Computed values

At the DD-PBE0 on HSE06 geometries level, Pt_Ga in cubic gallium monoarsenide (charge -2, spin 1/2, about Cs symmetry, nucleus: Ga with 4 As at 2.43 to 2.47 Å, 3.84 Å from the atom with the most spin, mean of 2 alike) shows a N↑ − N↓ in the atom's Voronoi cell of 0.027 electrons.

At the r2SCAN level, an O atom (bonded to 2 In and 1 Ga; 3.69 Å from the defect) at interstitial H (charge +1; as a hydroxyl; nearest metals Ga at 2.3 Å, Ga at 2.6 Å, In at 2.6 Å, In at 3.0 Å and Ga at 3.0 Å) in a-InGaZnO (In:Ga:Zn = 2:3:1) (remark: not checked against measurements; a learned potential made the glass; without the cell's charged background, about 0.2 eV higher per unit of positive charge; with the core hole its sign may differ) shows an initial-state ΔBE(O 1s) vs. the O mean in the defect-free film of 0.06 eV and an initial-state O 1s core-level shift (CLS) from the same atom's binding energy in the pristine structure of 0.38 eV.

At the PBEsol on r²SCAN geometries level, vacancy-mediated Ta diffusion in orthorhombic titanium monosilicide (TiSi) (space group Pnma) (on the Ti site, paired with a V_Ti, axes b < c < a) (remark: the same calculation in r2SCAN missed its lab check) shows an activation energy of diffusion at a fixed vacancy concentration of 3.89 eV.

According to LDA, the monoclinic polymorph of HfO₂ (space group P21/c) (film constrained in plane to the (101) net of the polar phase, biaxially strained by +3%, in its own energetically favored orientation) (remark: not checked against measurements) has an energy relative to the polar orthorhombic Pca2_1 film of -58.5 meV per formula unit.

According to r2SCAN, an O atom (bonded to 3 Ga; to 1 In and 3 Ga without the defect; 2.81 Å from the defect) at an O vacancy (charge +2; the missing O was bonded to 3 Ga; nearest metals Ga at 2.1 Å, Ga at 2.5 Å, Ga at 2.8 Å, Ga at 3.1 Å and Ga at 3.2 Å) in amorphous In-Ga oxide (In:Ga = 1:5) (remark: not checked against measurements; a learned potential made the glass; without the cell's charged background, about 0.2 eV higher per unit of positive charge; with the core hole its sign may differ) has an initial-state ΔBE(O 1s) vs. the O mean in the defect-free film of -0.17 eV and an initial-state O 1s core-level shift (CLS) from the same atom's binding energy in the pristine structure of 0.17 eV.

At the PBEsol on r²SCAN+rVV10 geometries level, (Lu, F) co-doped anatase TiO₂ (1 Lu_Ti + 1 F_O in 16 f.u.) (lowest-energy configuration found, zero stress, space group Pm, axes of the ideal anatase cell with a ≤ b) (remark: not checked against measurements) shows a ⟨Z*aa⟩ of O of -3.06 e, a site-averaged b-axis Born effective charge of oxygen of -3.24 e, an average Born effective charge of O along the c axis of -2.81 e, a ⟨Z*aa⟩ of F of -3.36 e, a site-averaged b-axis Born effective charge of fluorine of -0.85 e and an average Born effective charge of F along the c axis of -1.05 e.

At the HSE06 level, Ge on Si's site next to a vacancy of Si in 4H-SiC (space group P63mc) (on the quasi-cubic site of Si and the quasi-cubic site of Si, net spin 2 μB at charge -2 and 1 μB at charge -3) (remark: the spin is unsure; the pair isn't bound at some charges) shows a (-3/-2) CTL above the VBM of 2.68 eV and a (-3/-2) CTL below the CBM of 0.46 eV.

According to LAK on r²SCAN geometries, an H atom (neighbours Ga at 1.62 Å (which has 3 O), In at 2.26 Å (4 O); nearest O at 2.62 and 2.67 Å) at an O vacancy holding one H (charge +1; as H on metal; the missing O was bonded to 3 In and 1 Ga; nearest metals Ga at 1.7 Å, In at 2.4 Å, In at 2.4 Å, In at 2.8 Å and Zn at 3.5 Å) in a-InGaZnO (In:Ga:Zn = 5:1:6) (remark: such values missed their lab check, which had only other elements; a learned potential made the glass) has a NQCC C_Q for ²H of 0.073 MHz and an EFG asymmetry parameter η of 0.11.